We ran r2SCAN with HSE06 band edges on a Mg vacancy (VMg) in CaMg2N2 (No. 164) (in the growth limit that most favours this defect) and found that its defect formation energy ΔHD,q (q = +3, EF = EV) is 2.78 eV, its defect formation energy ΔHD,q (q = -1, EF = EV) is 3.92 eV and its defect formation energy ΔHD,q (q = -2, EF = EV) is 5.01 eV. When Sb-site Si (SiSb) in Mg2GaSbN4 (No. 31) (reservoirs: phases into which the host would decompose) is calculated with r2SCAN with HSE06 band edges (remark: further charges may be stable), the defect formation energy ΔHD,q (q = +1, EF = EV) is 2.07 eV, the defect formation energy ΔHD,q (q = 0, EF = EV) is 1.93 eV and the defect formation energy ΔHD,q (q = -1, EF = EV) is 3.07 eV.